First-principles data

According to hybrid DFT (HSE06), the point defect Nb(Si) in elemental silicon-I (net spin moment: 0 μB for charge +1, 1 μB for charge 0) has a (0/+) defect level above the top of the valence band of 0.39 eV and a (0/+) defect level below the bottom of the conduction band of 0.75 eV. Measurements on Si (Fd-3m) find a defect level below the conduction band of 0.62 eV (for Nb, donor, Nb implanted, junction space-charge techniques). According to DD-r2SCAN, interstitial H in alpha-Al2O3 in R-3c (net spin 1 μB at charge 0 and 0 μB at charge -1) (remark: one charge is never the lowest (negative U)) has a (-/0) defect level above the top of the valence band of 6.06 eV and a (-/0) defect level below the bottom of the conduction band of 4.09 eV. At the hybrid DFT (HSE06) level, the point defect Fe(Si) in α-quartz silicon(IV) oxide in P3_221 (remark: less sure for a partly filled d or f shell; the host's gap may be too narrow; this method missed its lab check) shows a (0/+) defect level above the top of the valence band of 0.49 eV, a (0/+) defect level below the bottom of the conduction band of 7.33 eV, a (-/0) defect level above the top of the valence band of 2.29 eV, a (-/0) defect level below the bottom of the conduction band of 5.52 eV, a (2-/-) defect level above the top of the valence band of 7.02 eV and a (2-/-) defect level below the bottom of the conduction band of 0.80 eV. At the hybrid DFT (HSE06) level, the point defect Ir(i) in 4H-carborundum in P6_3mc (global-minimum configuration found for each charge state) (remark: not checked against measurements) shows a (0/+) defect level above the top of the valence band of 1.81 eV, a pressure coefficient of ε(+1/0) − EV of 1 meV/GPa and a pressure coefficient of the energy separation from the (+1/0) level up to the CBM of 1 meV/GPa. At the HSE06 + a hydrogenic model with r2SCAN's band mass level, interstitial Cu in rhombohedral Bi2Te3 in R-3m (remark: a lower state may be missing; spin-orbit coupling matters here, and is left out; less sure for a partly filled d or f shell; this method missed its lab check) shows a (0/+) defect level above the top of the valence band of 0.83 eV and a (0/+) defect level below the bottom of the conduction band of 0.00 eV. At the DFT (r2SCAN) level, N-doped amorphous In-Ga-O (one N_O, In:Ga = 1:2) (on a threefold-coordinated O site with Ga (1.94, 1.97 Å) and In (2.19 Å) neighbors in the pristine host) (remark: a learned potential made the glass; not checked against measurements, and a related check on crystals missed; one site in one model) shows a (-/+) defect level above the top of the valence band of 1.09 eV. According to hybrid DFT (HSE06), the point defect Ru(Al) in w-aluminium nitride (remark: less sure for a partly filled d or f shell; a charge may not be stable; the host's gap may be too narrow) has a (3-/2-) defect level above the top of the valence band of 5.57 eV and a (3-/2-) defect level below the bottom of the conduction band of 0.03 eV. At the r2SCAN with HSE06 band edges level, the point defect Co(i) in cubic boron monoarsenide (remark: a lower state may be missing; less sure for a partly filled d or f shell) shows a (0/+) defect level above the top of the valence band of 0.97 eV, a (0/+) defect level below the bottom of the conduction band of 0.86 eV, a (-/0) defect level above the top of the valence band of 1.58 eV and a (-/0) defect level below the bottom of the conduction band of 0.25 eV. At the DD-r2SCAN level, the point defect V(O) in o-hafnium(IV) oxide in Pca2_1 (4-fold Hf-coordinated O site, mean distance 2.18 Å, total magnetic moment 0 μB for q = 0 and 1 μB for q = -1) shows a (-/0) defect level above the top of the valence band of 5.76 eV and a (-/0) defect level below the bottom of the conduction band of 1.11 eV. At the DD-PBE0 on r2SCAN geometries level, an extra Al atom in hydrogenated amorphous silicon carbonitride (SiCN:H) with 39% H (mean over cells' lowest sites) (remark: not checked against measurements; the glass is a bond-switching model; charge or spin leaves the guest in some cells) shows a (0/+) defect level above the top of the valence band of 3.63 eV. At the DD-RSH-CAM level, the point defect Bi(Hf) in triclinic hafnium zirconate (HfZrO4) in P-1 (ordered alloy) (remark: spin-orbit coupling matters here, and is left out; this method missed its lab check) shows a (-/+) defect level above the top of the valence band of 2.69 eV and a (-/+) defect level below the bottom of the conduction band of 3.83 eV. According to r2SCAN+rVV10, Cl on Bi's site in free-standing monolayer BiOCl (remark: one charge is never the lowest in HSE06 (negative U); such values missed their lab check) has a (+/2+) defect level above the top of the valence band of 0.29 eV, a (+/2+) defect level below the bottom of the conduction band of 2.91 eV, a vacuum-referenced (+2/+1) charge transition level of -7.42 eV, a (0/+) defect level above the top of the valence band of 0.09 eV, a (0/+) defect level below the bottom of the conduction band of 3.10 eV and a vacuum-referenced (+1/0) charge transition level of -7.62 eV. According to hybrid DFT (HSE06), N on O's site in cubic Y2O3 in Ia-3 (remark: the host's gap may be too narrow; not checked against measurements) has a (2+/3+) defect level above the top of the valence band of 1.18 eV, a (2+/3+) defect level below the bottom of the conduction band of 4.48 eV, a (0/2+) defect level above the top of the valence band of 1.77 eV, a (0/2+) defect level below the bottom of the conduction band of 3.88 eV, a (-/0) defect level above the top of the valence band of 2.43 eV and a (-/0) defect level below the bottom of the conduction band of 3.22 eV. At the hybrid DFT (HSE06) level, Sb on Mg's site in rutile MgF2 in P42/mnm (remark: a charge may not be stable; the host's gap may be too narrow) shows a (2+/3+) defect level above the top of the valence band of 2.08 eV, a (2+/3+) defect level below the bottom of the conduction band of 7.38 eV, a (+/2+) defect level above the top of the valence band of 2.12 eV and a (+/2+) defect level below the bottom of the conduction band of 7.34 eV. According to DD-RSH-CAM + a hydrogenic model with r2SCAN's band mass, the point defect B(i) in indium monoantimonide-I (remark: an unsure finite-size correction; a lower state may be missing; spin-orbit coupling matters here, and is left out; this method missed its lab check) has a (0/+) defect level above the top of the valence band of 0.44 eV and a (0/+) defect level below the bottom of the conduction band of 0.00 eV. According to r2SCAN+rVV10+SOC, Ta_Hf defect in a free-standing 1T-HfSe2 monolayer (remark: depends on the cell's size; such values missed their lab check) has a (2-/-) defect level above the top of the valence band of 1.13 eV, a (2-/-) defect level below the bottom of the conduction band of -0.35 eV and a vacuum-referenced (-1/-2) charge transition level of -4.58 eV.